First-principles data

## Ag2CdSiO4 (I-4)
r2SCAN+rVV10 results
net magnetic moment μ: 0.00 μB/atom

## HfTa5C6 (C2/m)
r²SCAN results
smallest principal value of the plasma frequency tensor: 6.37 eV
intraband plasma frequency maximised over crystal directions: 6.92 eV
ω_p (E ∥ a): 6.61 eV
unscreened plasma frequency along b: 6.92 eV
plasma frequency along the c axis: 6.51 eV
rms Fermi velocity: 8.34 10⁵ m/s